{"compound": "diamond-cubic Ge", "space_group": "Fd-3m", "system": "Ga on Ge's site next to interstitial F, at the measured lattice, charge 0, C1 but nearly Cs symmetry, local vibrational mode: the 2nd highest of 2", "method": "HSE06", "harmonic frequency calculated in the 64-atom host supercell with one k-point [cm-1]": 312}
{"compound": "a-InGaZnO (In:Ga:Zn = 5:1:3)", "system": "O atom (neighbours Zn at 1.93 Å (which has 4 O), In at 2.15 Å (6 O), In at 2.17 Å (5 O), In at 2.22 Å (5 O)), quenched, defect-free, sample ID 2, 1 eV broadening applied, energy calibrant: measured ZnO peak", "method": "r²SCAN with a full core hole", "remark": "not checked against measurements; a learned potential made the glass", "σ_peak (O K-edge absorption, 1st of 4 peaks) [Mb]": 0.80, "O K-edge XAS peak cross-section (peak 2 of 4) [Mb]": 0.80, "peak absorption cross section σ_peak at the oxygen K edge (3rd peak out of 4) [Mb]": 0.83, "oxygen K-edge X-ray absorption cross section at peak 4 of 4 [Mb]": 0.92}
{"compound": "cubic Si", "space_group": "Fd-3m", "system": "substitutional Se on the Si site at the 30° Shockley partial dislocation, Burgers vector 1/6⟨112⟩, line along ⟨110⟩, glide plane (111), core structure: glide set, with its core atoms paired along the line, one defect per 15.4 Å of line", "method": "HSE06 on r²SCAN geometries", "remark": "not checked against measurements", "most stable charge state at the dislocation core with the Fermi level at mid-gap [e]": 0.00, "lowest-formation-energy charge state in the bulk crystal, EF at midgap [e]": 1, "charge transition level ε(+1/0) at the dislocation core, relative to the bulk VBM [eV]": 0.48, "charge transition level ε(+2/+1) in the bulk, relative to the VBM [eV]": 0.56, "charge transition level ε(+1/0) in the bulk, relative to the VBM [eV]": 0.92}
{"compound": "amorphous GaZnO_x (Ga/Zn = 5/1)", "system": "O atom (bonded to 4 Ga; to 3 Ga without the defect; 2.90 Å from the defect) at an O vacancy with one H 2.9 Å away (charge -1; as H on metal; the missing O was bonded to 3 Ga; the metals nearest to the vacant site are Ga at 1.6 Å, Ga at 1.6 Å, Ga at 2.1 Å, Ga at 3.4 Å and Ga at 3.4 Å)", "method": "r2SCAN", "remark": "such values missed their lab check; a learned potential made the glass; metals trap two of the electrons", "¹⁷O quadrupolar coupling constant C_Q [MHz]": 3.33, "ηQ": 0.29}
{"compound": "aqueous [Bi(HSO4)(H2O)7]²⁺", "system": "dodecahedral, singlet, ligand bound by 1 sulfuryl O, protonated at sulfuryl O; ligand, in any protonation state: sulfate", "method": "B3LYP-D4/C-PCM with 12 explicit outer waters", "mean Bi–O distance to the ligand's sulphuryl O [Å]": 2.585, "d_avg(Bi–OH₂) [Å]": 2.529, "H-bond count with outer waters (solute as donor)": 13, "no. of H-bonds accepted from outer H₂O": 4}
{"compound": "interstitial Ti in amorphous LaAlO3", "system": "energetically preferred site of each cell, arithmetic mean over cells", "method": "HSE06 on r²SCAN geometries", "remark": "not checked against measurements; a learned potential made the glass", "(+4/+3) defect level above the top of the valence band [eV]": 2.99, "(+3/+2) defect level above the top of the valence band [eV]": 4.17}
{"compound": "Al2O3 on Si(001)", "system": "Al atom (bonded to 4 O at 1.74 to 1.84 Å; 2.8 Å from the defect's centre; 2.8 Å into the amorphous Al2O3 from the interface) at an O vacancy (charge +2; 4.3 Å into the amorphous Al2O3 from the interface) in a stack", "method": "PBEsol ΔSCF on HSE06 geometries", "remark": "atoms' shifts narrowly missed their lab check; one small model of the interface; includes a wider rearrangement of the stack; an unsure alignment; the frozen core made Al's shifts 12% off in test molecules", "defect-induced shift in the Al 2p binding energy of the same atom [eV]": 1.02, "Al 2p chemical shift due to initial-state effects, relative to the same atom in the defect-free system [eV]": 1.07, "final-state contribution to the Al 2p core-level shift relative to the same atom without the defect [eV]": -0.05}
{"compound": "the reaction IrCl(CO)3* → IrCl(CO)2* + CO* on Al/Ir-terminated IrAl(110) precovered with 2.0 CH3CH(CH2)CH3 per nm²", "system": "1.02 nm² cell", "method": "r²SCAN+rVV10//rev-vdW-DF2", "remark": "the same calculation in rev-vdW-DF2 missed its lab check on clean surfaces' barriers; a bond is so stretched that an adsorbate may be little more than its pieces; an adsorbed state may be short-lived; it may split as it lands; further bonds break past the saddle", "forward activation barrier from the adsorbed reactant [eV]": 0.53}
{"compound": "amorphous In-Ga-Zn oxide (In:Ga:Zn = 3:1:1)", "system": "In atom (bonded to 6 O; 3.89 Å from the defect) at interstitial H (charge +1; as a hydroxyl; nearest metals In at 2.3 Å, In at 2.6 Å, In at 2.7 Å, In at 2.9 Å and In at 3.3 Å)", "method": "r2SCAN", "remark": "such values missed their lab check, which had only other elements; a learned potential made the glass; includes a lasting rearrangement of the glass", "¹¹⁵In nuclear quadrupole coupling constant (C_Q) [MHz]": -223, "ηQ": 0.39}
{"compound": "Cl-terminated Si0.5Ge0.5(100)-(2×1) (one Cl per dimer atom)", "system": "N atom (bonded to 2 C and Hf, and to Si of the surface) of intact adsorbed Hf(NMe2)4, coverage 0.82 × 10¹⁴ cm⁻²", "method": "r²SCAN ΔSCF on r²SCAN+rVV10 geometries", "remark": "not checked against measurements; one random arrangement of the alloy; at best metastable, as a reacted form is lower", "shift of the nitrogen 1s binding energy from that of nitrogen bonded to 2 C and one Hf in tetrakis(dimethylamino)hafnium vapour [eV]": 1.70, "ΔBE_initial(N 1s) relative to N bound to 2 C and Hf in gas-phase TDMAHf [eV]": 3.35, "core-hole screening contribution to the N 1s core-level shift with respect to N bound to 2 C and Hf in gas-phase TDMAH [eV]": -1.65}
{"compound": "the reaction CH2CH* → C2H2* + H* on Al-terminated NiAl(100)", "method": "harmonic transition-state theory on rev-vdW-DF2", "remark": "this method missed its lab check on barriers", "log10 of the forward rate constant in s⁻¹ at 200 °C": 8.1, "log10 of the forward rate constant in s⁻¹ at 300 °C": 8.9, "log10 of the forward rate constant in s⁻¹ at 400 °C": 9.5, "log₁₀(k_−1/s⁻¹), reverse step, per site with θ = 1 for each reacting adsorbate, T = 300 °C": 5.3}
{"compound": "S substituting for Al at the coincidence interface of Al-terminated θ-CuAl2(001) with TiN(001)", "system": "one solute atom per 0.72 nm², matched at 1:4 surface cells, rotated by 0°, TiN strained by 0.3% and 0.3%", "method": "PBEsol", "remark": "the same calculation in r2SCAN missed its lab check; an idealized interface, with no sites tried inside the TiN", "ΔW_sep per solute atom (Rice-Wang), solute on the TiN fracture surface, negative for embrittlement [eV]": 0.13}
{"compound": "amorphous In-Ga-Zn oxide (In:Ga:Zn = 5:1:6)", "system": "O atom (bonded to 1 In, 1 Ga and 2 Zn; 3.09 Å from the defect) at an O vacancy with one H 2.7 Å away (charge -1; as H on metal; the missing O was bonded to 2 In and 2 Zn; the metals nearest to the vacant site are In at 1.7 Å, Zn at 1.9 Å, In at 2.0 Å, Zn at 2.7 Å and Ga at 3.6 Å)", "method": "HSE06 on r²SCAN geometries", "remark": "such values missed their lab check; a learned potential made the glass; it may ionize in a larger cell; metals trap two of the electrons, and in HSE06 such forms are almost never as stable as charge +1; the sign means little, as η is near 1", "¹⁷O quadrupolar coupling constant C_Q [MHz]": -1.92}
{"compound": "reaction Rh(cyclo[CCH2CH2CHCHCH2CH2CH])(acac)* → Rh(acac)* + cyclo[CCH2CH2CHCHCH2CH2CH]* on Rh(211)", "system": "acac: acetylacetonate", "method": "harmonic transition-state theory on r²SCAN+rVV10//rev-vdW-DF2", "remark": "the same calculation in rev-vdW-DF2 missed its lab check on barriers; an adsorbate's ring lies on the surface, and has nearly left its metal; the slab's lower magnetic state isn't used", "log10 of the forward rate constant in s⁻¹ at 200 °C": 11.7, "log10 of the forward rate constant in s⁻¹ at 300 °C": 11.9, "log10 of the forward rate constant in s⁻¹ at 400 °C": 12.0}
{"compound": "a-InGaZnO (In:Ga:Zn = 1:1:2)", "system": "Ga atom (bonded to 4 O; 3.07 Å from the defect) at an O vacancy with one H 2.1 Å away (charge -1; as H on metal; the missing O was bonded to 2 Ga and 1 Zn; the metals nearest to the vacant site are Ga at 1.4 Å, Ga at 1.4 Å, Zn at 2.1 Å, In at 3.1 Å and Zn at 3.1 Å)", "method": "LAK on r²SCAN geometries", "remark": "such values missed their lab check; a learned potential made the glass; metals trap two of the electrons, and in HSE06 such forms are almost never as stable as charge +1; the sign means little, as η is near 1", "⁷¹Ga QCC (C_Q) [MHz]": -12.7}
{"compound": "amorphous InGaO_x (In/Ga = 1/5)", "system": "Ga atom (bonded to 5 O; 2.77 Å from the defect) at an O vacancy holding one H (charge +1; as H on metal; the missing O was bonded to 1 In and 2 Ga; nearest metals Ga at 1.7 Å, In at 2.2 Å, Ga at 2.8 Å, Ga at 3.0 Å and Ga at 3.3 Å)", "method": "LAK on r²SCAN geometries", "remark": "such values missed their lab check; a learned potential made the glass; includes a lasting rearrangement of the glass", "⁷¹Ga QCC (C_Q) [MHz]": -25.9}
{"compound": "HfI4 + Zn(C2H5)2 → Hf(C2H5)I3 + Zn(C2H5)I (gas-phase ligand exchange)", "method": "CCSD(T)//ωB97X-D3(BJ)", "remark": "not checked against measurements", "reaction enthalpy ΔHr (298 K) [kJ mol⁻¹]": -2.3}
{"compound": "amorphous InZnO_x (In/Zn = 1/3)", "system": "O atom (neighbours In at 2.11 Å (which has 5 O), In at 2.12 Å (6 O), In at 2.13 Å (3 O); 2.67 Å from the defect) at an O vacancy holding one H (charge -1; as H on metal; the missing O was bonded to 2 In and 2 Zn; nearest metals Zn at 2.1 Å, In at 2.2 Å, In at 2.3 Å, Zn at 2.8 Å and Zn at 3.0 Å)", "method": "r2SCAN", "remark": "not checked against measurements; a learned potential made the glass; it may ionize in a larger cell; metals trap two of the electrons, and in HSE06 such forms are almost never as stable as charge +1; without the cell's charged background, about 0.2 eV higher per unit of positive charge; with the core hole its sign may differ", "initial-state chemical shift of the O 1s binding energy from its mean in the defect-free film [eV]": -0.14, "change in the atom's initial-state O 1s binding energy on introducing the defect [eV]": -0.49}
{"compound": "amorphous In-Ga-Zn oxide (In:Ga:Zn = 3:2:1)", "system": "O atom (bonded to 2 In and 1 Ga; 3.09 Å from the defect) at an O vacancy holding one H (charge +1; as H on metal; the missing O was bonded to 2 In and 1 Ga; nearest metals In at 1.9 Å, In at 2.1 Å, Ga at 2.7 Å, Ga at 3.1 Å and Ga at 3.4 Å)", "method": "HSE06 on r²SCAN geometries", "remark": "such values missed their lab check; a learned potential made the glass", "¹⁷O quadrupolar coupling constant C_Q [MHz]": 4.98}
{"compound": "Cl atom on Si-terminated IrSi(011) with axes b < a < c and a CH2CHCH2 precoverage of 2.5 nm⁻²", "system": "lateral cell area: 1.57 nm²", "method": "optB88-vdW//rev-vdW-DF2", "remark": "the same calculation in rev-vdW-DF2 missed its lab check on clean surfaces", "adsorption energy E_ads (negative = bound) [eV]": -3.37, "change in adsorption energy relative to the clean surface (positive = weaker binding) [eV]": 0.23}
{"compound": "(Ba, Zr) co-substituted perovskite CaTiO3 (6 Ba on Ca sites and 6 Zr on Ti sites per 8 formula units)", "system": "single quasirandom supercell with P1 symmetry at zero stress", "method": "DD-PBE0 on r²SCAN+rVV10 geometries", "remark": "not checked against measurements", "calculated band gap [eV]": 4.75}
{"compound": "H2* → 2 H* on Al-terminated Al3Ti(110) with 11.4 Cl atoms per nm² preadsorbed", "system": "lateral cell area: 1.4 nm²", "method": "harmonic transition-state theory on rev-vdW-DF2", "remark": "this method missed its lab check on clean surfaces' barriers; the surface itself rearranges; the layer rearranges into a lower form than its reference; an adsorbed state may be short-lived; the layer has a lower arrangement that the search missed; the barrier may be far too high, as the path may not begin at the reactant's lowest pose; may include a further rebuilding of the surface; a lower path may have been missed; DFT didn't follow the whole path", "log₁₀(k_−1/s⁻¹), reverse step, per site with θ = 1 for each reacting adsorbate, T = 300 °C": 3.9}
{"compound": "SiO2 (amorphous, 4.1 surface OH per nm²)", "system": "I atom (in a molecule with no bond to the surface; bonded to Si; one of 4 alike) of intact adsorbed SiI4, coverage 0.69 × 10¹⁴ cm⁻²", "method": "r²SCAN on r²SCAN+rVV10 geometries", "remark": "one small patch, and a learned potential made the glass; the surface is metastable, as it has a lower form", "ground-state QTAIM charge of I [e]": -0.46, "net Bader charge of the core-ionized iodine atom, core-hole charge included [e]": 0.14, "core-hole-induced increase in the adsorbate's Bader electron count (overestimates CT)": 0.07, "range (max − min) of I 3d5/2 shifts over like atoms in the initial-state approximation [eV]": 0.27}
{"compound": "gaseous Ni(C7H18P2)2 (C7H18P2 has SMILES CP(C)CCCP(C)C)", "system": "from the C2/c crystal, 2 f.u. per primitive cell", "method": "rev-vdW-DF2", "net dipole moment [D]": 0.17, "mean r(Ni–P) [Å]": 2.134}
{"compound": "NbN", "space_group": "P-6m2", "system": "dissolved Ta, rich limits set by the pure elements or spontaneous vacancies, ignoring other compounds", "method": "optB86b-vdW on r²SCAN geometries", "remark": "not checked against measurements; the whole cell distorts, so it may depend on the cell's size; this route is in doubt", "activation energy for interstitial diffusion at equilibrium under Nb-rich conditions, referenced to the most stable site [eV]": 13.90, "activation energy for interstitial diffusion at equilibrium under N-rich conditions, referenced to the most stable site [eV]": 16.57}
{"compound": "SiH4* dissociation to SiH3* and H* on the Ni/Si-terminated NiSi(111) surface at a preadsorbed PF3 coverage of 2.6 nm⁻²", "system": "lateral cell area: 1.16 nm²", "method": "rev-vdW-DF2", "remark": "this method missed its lab check on clean surfaces' barriers", "forward activation barrier from the adsorbed reactant [eV]": 0.27, "reverse activation barrier from the separately adsorbed products [eV]": 1.62, "transition-state energy relative to the gas-phase reactant [eV]": -0.03}
{"compound": "aqueous reaction in which water splits the Si-O bond of SiF3-OPO(OH)2 (a molecular model of phosphosilicate glass)", "system": "3 additional explicit water molecules, pure water, associative mechanism", "method": "ωB97M-V/SMD//B3LYP-D4", "remark": "this method missed its lab check", "gas-phase electronic contribution to the activation free energy at 25 °C [kJ mol⁻¹]": 5.4, "solvation contribution to the Gibbs free energy of activation (implicit solvent, 25 °C) [kJ mol⁻¹]": 12.3, "zero-point vibrational energy (ZPVE) contribution to the Gibbs energy of activation at 25 °C [kJ mol⁻¹]": 0.5, "thermal enthalpy term in the activation free energy at 25 °C [kJ mol⁻¹]": -2.1, "ΔG‡ − ΔH‡ at 25 °C (entropic term, −TΔS‡) [kJ mol⁻¹]": 4.8}
{"compound": "interstitial Pt in a-SiCN:H with 39 at.% H", "system": "charge 0 e, most stable site in each amorphous cell, cell-averaged", "method": "HSE06 on r²SCAN geometries", "remark": "not checked against measurements; the glass is a bond-switching model", "solution energy relative to a free Pt atom [eV]": -4.40}
{"compound": "amorphous In-Ga-Zn oxide (In:Ga:Zn = 2:1:2)", "system": "O atom (bonded to 2 In and 1 Ga; 3.99 Å from the defect) at an O vacancy with one H 2.2 Å away (charge -1; as H on metal; the missing O was bonded to 2 In and 1 Zn; the metals nearest to the vacant site are Zn at 1.7 Å, In at 2.0 Å, In at 2.4 Å, Zn at 2.9 Å and Ga at 3.5 Å)", "method": "r2SCAN", "remark": "not checked against measurements; a learned potential made the glass; metals trap two of the electrons, and in HSE06 such forms are almost never as stable as charge +1; without the cell's charged background, about 0.2 eV higher per unit of positive charge; with the core hole its sign may differ", "initial-state chemical shift of the O 1s binding energy from its mean in the defect-free film [eV]": -0.02, "change in the atom's initial-state O 1s binding energy on introducing the defect [eV]": 0.00}
{"compound": "(0001) face of wurtzite-structure ZnO after hydroxylation, carrying 5.6 OH bridges per nm²", "system": "surface O atom (bonded to H and Zn, and to Si of the adsorbate; donating an H bond to O; 0.6 Å above the adsorbate-free surface's top heavy atom) beside intact adsorbed SiF4, coverage 0.92 × 10¹⁴ cm⁻²", "method": "r²SCAN ΔSCF on r²SCAN+rVV10 geometries", "remark": "its lab check passed, but had no case like this; the slab has an unscreened polarization field; the slab's own field lowers the top's lines by roughly 0.2 eV against the substrate's; a bond of the surface opens", "O 1s core-level binding energy (CLBE, from the surface's pre-adsorption vacuum level, aligned to one measured peak) [eV]": 535.53, "O 1s chemical shift referenced to the substrate's own O 1s line [eV]": 2.25, "initial-state part of BE(O 1s) − BE(substrate O 1s) [eV]": 0.67}
{"compound": "cubic KTaO3 (potassium tantalum oxide)", "space_group": "Pm-3m", "system": "cubic perovskite, uniaxial tension along [111], lateral stresses relaxed", "method": "r2SCAN", "remark": "run without spin, though a magnetic state lies lower at the highest stress; past the first instability in r2SCAN", "true stress at 1% tensile strain [GPa]": 2.73, "true stress at 2.5% tensile strain [GPa]": 6.73, "true stress at 5% tensile strain [GPa]": 13.2, "true stress at 7.5% tensile strain [GPa]": 19.5, "true stress at 10% tensile strain [GPa]": 25.5, "true stress at 12.5% tensile strain [GPa]": 31.2}
{"compound": "bixbyite In2O3", "system": "vacancy–tin complex (V_In–Sn_In), on In bonded to 6 O at 2.18 Å on average and In bonded to 6 O at 2.19 Å on average, magnetization 1 μB per cell at charge +1 and 0 μB per cell at charge 0", "method": "HISS", "remark": "one charge is never the lowest (negative U); the host also self-traps holes; such values missed their lab check", "PL band width W(0 K) for hole capture by the 0 state [eV]": 0.55}